Compound & System & Functional & Remark & Tr(ε_static)/3 & ε_a(0) & Static dielectric constant along b & Static dielectric tensor component ε_cc \\
\hline
(Bi, Sc) co-substituted perovskite SrTiO3 (1 Bi on Sr sites and 1 Sc on Ti sites per 8 formula units) & one quasi-random cell, stress-free, space group R3, pseudocubic axes a ≤ b ≤ c, single domain at 0 K and fixed strain & r²SCAN+rVV10 with PBEsol's Born charges and ε∞ & this method missed its lab check; the cell is polar, so this may be a frozen ferroelectric's response; omits the quantum motion that keeps real SrTiO3 non-polar & 70.6 & 70.6 & 70.6 & 70.6 \\